[r²SCAN] Al (Fm-3m), interstitial-substitutional O-P pair (P on the Al site), 108-site supercell, 2.70 Å apart, sharing no host neighbours, O beside 3 Al: displacement of P off the lattice site = 0.64 Å